| compound | system | functional | remark | result |
|---|---|---|---|---|
| SiH2(NMe2)2 adsorbed on bare α-Al2O3(0001) | undissociated, 0.73 molecules/nm² | r2SCAN+rVV10 | partly dissociated, with a bond stretched by over 18%; a bond of the surface opens | shortest N(adsorbate)-Al(surface) bond length 1.87 Å; shortest Si(adsorbate)-O(surface) bond length 1.74 Å; largest change in Si-N bond length on adsorption 0.327 Å; largest change in C-N bond length on adsorption 0.031 Å; largest change in Si-H bond length on adsorption -0.011 Å |
| fully H-covered Si(111) surface (one terminal H per first-layer Si) | gain peak (mostly the N-C stretch of CH2 bonded to C and N) in the infrared difference spectrum (after less before, reacting groups only, field normal to the surface, 20 cm-1 line width) of the step Si-H* + Hf(NEtMe)4 → Si-Hf(NEtMe)3* + HNEtMe, in-plane cell area of 1.2 nm² | r2SCAN+rVV10 | not checked against measurements; this method's intensities are noisy on Si and Ge, and weak ones by twofold or more; the product may have lower forms | increase in IIR per cell, reported as one line of the same peak amplitude 13 km/mol |
| unsaturated bond on a Ga atom bonded to three N atoms, close to the interface of SiO₂ on GaN(1-100) | d_int = 0.7 Å (in GaN, from interface #2) | DFT-HSE06 | one site in one model; this method missed its lab check | one third of the trace of the 69Ga hyperfine tensor A, atom with the most spin, charge state 0 4050.9 MHz |
| Mo(110) clean surface | reaction TiCl2* → TiCl* + Cl* (further dissociation; following TiCl4 → TiCl3* + Cl* and then TiCl3* → TiCl2* + Cl*; the grafted Ti is bonded to four Mo of the surface), A = 1.12 nm² per surface cell | r2SCAN+rVV10 | the initial surface has a lower form | zero-point vibrational contribution to the energy of reaction 0.00 eV |
| aqueous cleavage of the Si-O bond of Si(OH)3-OC2H5 (a cluster model of deposited SiO2) by HF2⁻ | 3 additional explicit water molecules, 1 M etchant, associative pathway, not the lowest path found | PBE0-D3(BJ)/SMD//B3LYP-D4 | this method missed its lab check | Gibbs free energy barrier at 25 °C (largest rise from the reactants or any preceding minimum) 52.5 kJ/mol |
| bare W(110) vs. a-SiO₂ (4.1 OH/nm²) | initial uptake of HfCl4 after the inhibitor tris(dimethylamino)(methyl)silane (100 Pa; a layer with a one-molecule gap in each cell wherever it stays), precursor pressure of 10 Pa | transition-state theory on optB88-vdW//r2SCAN+rVV10 (no better than guessing on published processes) | r2SCAN+rVV10 missed its lab check on sticking probabilities; first steps on ideal surfaces, not a film's selectivity; one patch of a glass that a learned potential made; the slab has a lower form; this approach missed its lab check on selectivity; uptake on SiO2 may be too high; uptake on W(110) may be too high | log10 of the uptake rate ratio of W(110) to SiO₂ at 150 °C 0.0; log10 of the uptake rate ratio of W(110) to SiO₂ at 250 °C 0.0; log10 of the uptake rate ratio of W(110) to SiO₂ at 350 °C 0.0 |
| reaction hfac* → CHC(CF3)O* + CF3CO* on Ru(0001) | hfac: hexafluoroacetylacetonate | rev-vdW-DF2 | this method missed its lab check | ETS − EIS, with the adsorbed reactant as initial state 0.72 eV |
| amorphous phase of InGaZnO₄ (3 K/ps quench) | O atom (bonded to 3 In and 1 Ga; 3.02 Å from the defect) at interstitial H (charge -1; as a hydroxyl; nearest metals In at 2.5 Å, In at 2.5 Å, In at 2.7 Å, Zn at 2.8 Å and Zn at 2.8 Å) | DFT-r2SCAN | such values missed their lab check; a learned potential made the glass; it may ionize in a larger cell; metals trap two of the electrons, and in HSE06 such forms are almost never as stable as charge +1; includes a lasting rearrangement of the glass | ¹⁷O C_Q -2.35 MHz; electric-field-gradient (EFG) asymmetry η 0.33 |